With r2SCAN+rVV10, we obtain for H5P3O10 (Cm) (no spin) a cell volume per atom of 9.8 Å³ per atom.

With r2SCAN+rVV10, we obtain for Cs3TlV2O6F2 (Cm) (no spin) a D_calc of 4.83 g/cm^3 and an E_coh per atom of 4.92 eV atom⁻¹.

Calculations on CaPdH2 (P4/mmm, No. 123) with PBE yield a magnetic moment per atom of 0.00 μ_B/atom.

Calculations on CuIrS4 (P21/c) (no spin) with r2SCAN yield a formation enthalpy of -0.34 eV atom⁻¹.

Calculations on As3OS5I (P-1, No. 2) with r2SCAN+D4 yield a formation enthalpy of -0.21 eV atom⁻¹.

Calculations on RbLiBeCl4 (I-4, No. 82) with PBE yield a D_calc of 2.07 g/cm^3, an E_hull (compound itself excluded from the hull) of 10 meV atom⁻¹ and an E_coh per atom of 3.45 eV atom⁻¹.

Calculations on KNi2BeAs (I4/mmm, No. 139) with r2SCAN+rVV10 yield a cell volume per atom of 18.7 Å³ per atom.

With rev-vdW-DF2, we obtain for TlLuHgSe3 (P-1) a calculated minimum direct band gap of 1.52 eV.

With r2SCAN, we obtain for Sr3CuO2F4 (P4/mmm, No. 123) a cell volume per atom of 14.8 Å³ per atom.

With rev-vdW-DF2, we obtain for HfTaC (R-3m, No. 166) a magnetic moment per atom of 0.00 μ_B/atom.

Calculations on LiAuO2 (C2/m, No. 12) with PBE yield a magnetic moment per atom of 0.00 μ_B/atom.

Calculations on CsAgLaCl5 (Ima2) with r2SCAN+rVV10 yield a magnetic moment per atom of 0.00 μ_B/atom.

With HSE06, we obtain for RaBa2Th3O9 (P-3m1, No. 164) a calculated E_gap of 4.53 eV.

Calculations on CsMnBr4 (R-3) with r2SCAN+U yield a D_calc of 3.97 g/cm^3 and an E_hull (compound itself excluded from the hull) of 71 meV atom⁻¹.

Calculations on W2MnB2 (P4/mbm) with PBEsol yield a largest atomic magnetic moment of 1.75 μ_B, a μ_0M_s of 0.00 T, a magnitude of the spin polarisation P at the Fermi energy of 0.0 % and a FM stabilisation energy against the most favourable competing order of -31 meV per magnetic atom.

With r2SCAN, we obtain for TaNiPt (P3112) a calculated E_gap of 0.00 eV.

Calculations on YBi2O4Cl (P4/mmm, No. 123) with r2SCAN yield an O p character of the valence band edge of 64 %.

With r2SCAN+U, we obtain for CrAs2O7 (P21) a formation enthalpy of -1.52 eV atom⁻¹.

Calculations on NaBeH3 (Pm-3m, No. 221) with HSE06 yield a calculated E_gap of 1.79 eV.

Calculations on Cs2AgGaC6 (Amm2, No. 38) with G0W0 from r2SCAN yield a minimum direct G0W0 band gap (r2SCAN starting point) of 5.43 eV and a difference between the direct and fundamental band gaps (G0W0 from r2SCAN) of 0.28 eV.

With PBE, we obtain for lithium iron arsenide (Pnma, No. 62) (transition: Néel) a magnetic disordering energy of 73 meV per spin, a ratio of spin-disordered to spin-ordered local moment magnitude of 94 % and a P(spin-disordered) − P(spin-ordered) of -0.4 GPa.

With PBE, we obtain for Cu3TaSe2S2 (P-4m2, No. 115) a D_calc of 5.49 g/cm^3, an E_hull (compound itself excluded from the hull) of -1 meV atom⁻¹ and an E_coh per atom of 4.33 eV atom⁻¹.

With DD-r2SCANH with spin-orbit coupling, we obtain for Ba2MgAs2O6 (R-3m) a calculated E_gap of 5.58 eV.

With r2SCAN, we obtain for HgCdP4N8 (C2, No. 5) a magnetic moment per atom of 0.00 μ_B/atom.

With PBEsol, at the ground state's structure, we obtain for NaLuO2 (R-3m) an estimated energy separation from the Ce³⁺ 5d state to the conduction band minimum of 0.10 eV.

Calculations on Ca2ScTe3 (P63/mcm, No. 193) with PBE yield a formation enthalpy of -1.42 eV atom⁻¹.

With r2SCAN, we obtain for MgIr3B2 (P6222, No. 180) a magnetic moment per atom of 0.00 μ_B/atom.

Calculations on Rh2MnIn (Fm-3m, No. 225) with r2SCAN yield a largest atomic magnetic moment of 4.01 μ_B and a magnitude of the spin polarisation P at the Fermi energy of 4 %.

With r2SCAN, we obtain for NiPS (P41212) a magnetic moment per atom of 0.00 μ_B/atom.

Calculations on copper selenate (Cmcm, No. 63) with r2SCAN yield an average binding energy Eb of Li in the voids of the host lattice of 3.03 eV atom⁻¹, a ΔV/V0 on Li insertion of 31.9 %, a V_avg for Li intercalation of 3.03 V, a moles of Li atoms taken up per mole of host formula units of 1 and a decomposition energy after filling with lithium (negative if stable) of 166 meV atom⁻¹.

Calculations on CuHgPS4 (Pna21, No. 33) with DD-r2SCANH with spin-orbit coupling yield a smallest vertical gap relative to the band gap Eg, both from DD-r2SCANH of 0.00 eV.

With r2SCAN+rVV10, we obtain for Sr5Cu2F12 (C2/m) a D_calc of 4.46 g/cm^3, an E_hull (compound itself excluded from the hull) of 89 meV atom⁻¹ and an E_coh per atom of 5.10 eV atom⁻¹.